DFT results

We ran r2SCAN on the Σ33 (225)[1-10] symmetric tilt grain boundary in rock-salt MgO and found that its distance of closest approach between Mg atoms is 2.71 angstrom, its d_min(Mg-O) is 1.82 angstrom and its distance of closest approach between O atoms is 2.75 angstrom.